DFT results

| Formula | Space group | Method | Theoretical VBM–CBM gap [eV] |
|---|---|---|---|
| RbBSe3 | P2_1/c | PBE0@PBE | 3.25 |